First-principles data

tetragonal TbRh2P2 (P4/nmm, No. 129)
functional: a learned potential, at 300 K with vibrations, on a structure that the potential relaxed and DFT didn't
volume at 300 K with vibrations by a learned potential: 15.83 Å³ per atom

rhombohedral LiMgN (R-3m, No. 166)
functional: r2SCAN+rVV10
net magnetic moment: 0.00 μB/atom